Calculated properties

## Mg2Si in Fm-3m
GW (G0W0 from PBE) results
calculated E<sub>g</sub>^dir: 2.345 eV
experiment: smallest direct gap 2.17 eV

## Sc2InN3 in Immm
PBE0 results
calculated E<sub>g</sub>^dir: 3.583 eV